Computed values

| Compound | System | Method | Remark | Migration barrier of the pair of substitutional Zr and a vacancy on Mo sites (along [-111]) [eV] | Migration barrier of the pair of substitutional Zr and a vacancy on Mo sites (along [1-12]) [eV] |
|---|---|---|---|---|---|
| diffusion of Zr along the Mo(110)–TiN(111) coincidence boundary, TiN being Ti-terminated | 14:13 surface unit cells, twist angle 0.8°, in-plane strain in TiN of 0.2% and -2.7% | GGA-PBEsol | the same calculation in r2SCAN missed its lab check; an idealized interface | 1.78 | 1.78 |